Computed values

| Compound | Symmetry | System | Method | Bulk modulus [GPa] |
|---|---|---|---|---|
| LuGa3C3 | Cc | - | SevenNet-l3i5 (machine-learned potential) | 117 |
| IrNi3Y2 | R-3m | - | PET-OMat-S (machine-learned potential) | 133 |
| ordered In0.2Al0.8As0.8Sb0.2 | I-4m2 | on the lattice of GaAl4As4Sb | GGA-PBEsol | 77 |
| CaCoP2Rh | I-4m2 | - | PET-OMat-S (machine-learned potential) | 112 |
| ThSi2-type Si2Y | I41/amd | - | HSE | 91 |
| As2CdPb | I-42d | - | GGA-PBEsol | 49 |
| Pt2Cu3 | I4/mmm | - | SevenNet-0 (machine-learned potential) | 171 |
| AsBaO8PSr2 | R3m | - | MACE-MPA-0 (machine-learned potential) | 82 |